DFT results

When RbPaSb2 (R-3m) is calculated with r2SCAN+rVV10, the magnetic moment is 0.00 μB per atom.
We ran hybrid DFT (HSE06) on CaZnSiO4 (Pnma) and found that its theoretical band gap is 5.14 eV.
We ran r2SCAN+rVV10 on Ba2FeO3I (P4/nmm) and found that its magnetic moment is 0.00 μB per atom.
We ran DFT (r2SCAN) on Zr3Pd4Ge2Si2 (Immm) and found that its E_form is -0.89 eV per atom.
We ran r2SCAN+U on TlPbY15Ni15O56 (R-3m) and found that its magnetic moment is 0.00 μB per atom.
When GaVO4 (I-4) is calculated with DFT (r2SCAN), the mean atomic volume is 19.4 Å^3/atom.
When InZr2N2 (R3m) is calculated with DFT (r2SCAN), the modulus of rigidity (G) is 70 GPa and the Young's modulus (Y) is 180 GPa.
We ran r2SCAN+rVV10 on TlVCl3 (P63/mmc) and found that its magnetic moment is 0.00 μB per atom.
When MgHfB3 (R-3m) is calculated with DFT (r2SCAN), the incompressibility is 159 GPa.
We ran GW (G0W0 from r2SCAN) on Li6LaSb2As (R3m) (start: r²SCAN) and found that its theoretical band gap is 0.88 eV.
We ran DFT (r2SCAN) on KZr18C9Br18 (P-3m1) and found that its mass per unit volume is 4.87 g/cm³, its formation energy ΔEcp relative to the most competing phases is 10 meV atom⁻¹, its energy of cohesion is 5.69 eV per atom and its D(EF) is 0.37 per eV per atom.
When TlPa3O8 (R-3m) is calculated with DFT (PBEsol), the E_form is -3.22 eV per atom.
We ran DFT (r2SCAN) on Pr2HfS5 (Pnma) and found that its E_form is -2.19 eV per atom.
When ordered In0.75Al0.25P (P-43m) is calculated with DFT (r2SCAN), the mean atomic volume is 24.3 Å^3/atom.
We ran DFT (r2SCAN) on Ba2CuNbO6 (Fm-3m) and found that its magnetic moment is 0.00 μB per atom.
We ran r2SCAN+rVV10 on PbO (Aem2) and found that its incompressibility is 30 GPa. Measurements on PbO (phase not stated) find a bulk modulus of 23.1 GPa.
When NaInSn2Se2S4 (C2/m) is calculated with r2SCAN+rVV10, the mass per unit volume is 4.37 g/cm³, the formation energy ΔEcp relative to the most competing phases is 18 meV atom⁻¹ and the energy of cohesion is 3.57 eV per atom.
We ran DFT (r2SCAN) on ordered Ca2Ge0.5Si0.5 (0 1 0) (Pmc21) (remark: on (010), N next to Ca, H to Ca and Si) and found that its r2SCAN E_act for NH3_ads dissociation is 0.61 eV and its r2SCAN transition-state energy for NH3 dissociation is -0.18 eV.
When ScHf5O11(OH) (P21/c) is calculated with DFT (r2SCAN), the theoretical band gap is 4.39 eV.
When inverse spinel CuFe2O4 (Imma) is calculated with hybrid DFT (HSE06), the theoretical direct gap Eg^dir is 2.63 eV.
When NaSnP (P63mc) is calculated with r2SCAN+rVV10, the mean atomic volume is 25.8 Å^3/atom.
When ordered In1.5Ga0.5O3 (Pna21) is calculated with hybrid DFT (HSE06), the theoretical direct gap Eg^dir is 2.88 eV and the theoretical SOC-corrected band gap is 2.88 eV.
When Hf12Al4C9 (P-3m1) is calculated with DFT (r2SCAN), the magnetic moment is 0.00 μB per atom.
We ran DFT (r2SCAN) on Sr4GeS2 (I41/amd) and found that its mass per unit volume is 3.61 g/cm³, its formation energy ΔEcp relative to the most competing phases is 87 meV atom⁻¹ and its energy of cohesion is 4.02 eV per atom.